First-principles data

formula, symmetry, case, functional, remark, result
ilmenite-type lithium metatantalate, R-3, "(0001) surface, 19.3 Å thick film", DFT (PBE), -, electron affinity 2.21 eV
Ge₃Si₂Sn, I-4m2, "(1 0 0) surface, film thickness: 8.2 Å, termination: H", DFT (PBEsol), doubtful: it includes the strain energy of another functional's geometry, surface energy referenced to the bulk and molecular H₂ 0.282 J/m²